{"compound": "Zr2Tl", "space_group": "I4/mmm", "method": "optB88-vdW", "density of states within about 0.2 eV of the Fermi level [states/eV per atom]": 1.006, "mean Fermi velocity [10⁵ m/s]": 3.243}
{"compound": "monoclinic GaCuMgSe3", "space_group": "No. 8", "method": "rMS-RPBEl", "remark": "doubtful: it includes the strain energy of another functional's geometry", "energy of formation [eV/atom]": -0.6}
{"compound": "L12 Cu3Pd", "space_group": "No. 221", "method": "PET-OMAD-S (machine-learned potential)", "energy of formation [eV/atom]": -0.1}
{"compound": "orthorhombic V3WN4", "space_group": "No. 25", "method": "PBEsol", "density of states within about 0.2 eV of the Fermi level [states/eV per atom]": 0.326, "shear modulus (Hill average) [GPa]": 280.1, "Young's modulus (Hill average) [GPa]": 671.3, "Poisson's ratio (Hill average)": 0.199, "longitudinal speed of sound in a polycrystal [km/s]": 8.964, "transverse speed of sound in a polycrystal [km/s]": 5.497}